{"formula": "V4CAs2N", "sg": "P-3m1, no. 164", "xc": "DFT-r2SCAN", "mean Bader charge (V) [e]": 1.35, "mean Bader charge (C) [e]": -1.78, "mean Bader charge (As) [e]": -0.95, "mean Bader charge (N) [e]": -1.74}
{"formula": "TiSi2O6", "sg": "Pbca", "xc": "DFT-r2SCAN", "mean Bader charge (Ti) [e]": 2.36, "mean Bader charge (Si) [e]": 3.35, "mean Bader charge (O) [e]": -1.51}
{"formula": "BiCaSrSbO6", "sg": "P222, no. 16", "xc": "DFT-r2SCAN", "mean Bader charge (Sr) [e]": 1.65, "mean Bader charge (Ca) [e]": 1.63, "mean Bader charge (Bi) [e]": 1.97, "mean Bader charge (Sb) [e]": 3.03, "mean Bader charge (O) [e]": -1.38}
{"formula": "Au2Ag2Ba", "sg": "I4/mmm, no. 139", "xc": "DFT-r2SCAN", "mean Bader charge (Ba) [e]": 1.37, "mean Bader charge (Ag) [e]": -0.02, "mean Bader charge (Au) [e]": -0.67}